First-principles data

When Ge on Al's site next to Zn on Al's site in wurtzite AlN in P63mc (charge -1, spin 1/2, about C1 symmetry, nucleus: N with 3 Al at 1.86 to 1.88 Å and 1 Ge at 1.99 Å, 1.99 Å from the atom with the most spin) is calculated with PBEsol on HSE06 geometries (remark: this charge is never the stable one), the ¹⁴N Fermi contact hyperfine constant is 68.5 MHz, the ¹⁴N anisotropic hyperfine constant b (A∥ = a + 2b) is 5.30 MHz, the ¹⁴N quadrupole coupling constant e²qQ/h is 1.41 MHz and the Voronoi spin population of the atom is 0.127 electrons.